Simulation summary

| Formula | Case | Method | Remark | Result |
|---|---|---|---|---|
| Mo substituting for Si at the coincidence interface of tetragonal MoSi2(110) with N-terminated WC-type TaN(0001) | one antisite atom per 0.71 nm², matched at 4:9 surface cells, rotated by 0.1°, TaN strained by 2.8% and 2.5% | PBEsol | the same calculation in r2SCAN missed its lab check; an idealized interface, with no sites tried inside the TaN; the fracture surfaces are metastable | Rice-Wang change in the work of separation per antisite atom (negative if embrittling) (antisite atom on the TaN fracture surface) -0.71 eV |
| Si substituting for Co at the coincidence interface of Si-terminated CoSi2(111) with Ti(0001) | one antisite atom per 0.86 nm², matched at 7:12 surface cells, rotated by 10.9°, Ti strained by -2.2% and -2.2% | PBEsol | the same calculation in r2SCAN missed its lab check; an idealized interface, with no sites tried inside the Ti; the partner has distorted; the fracture surfaces are metastable; the interface was relaxed in a higher electronic state; the conductor would break within itself first | Rice-Wang change in the work of separation per antisite atom (negative if embrittling) (antisite atom on the Ti fracture surface) -2.04 eV |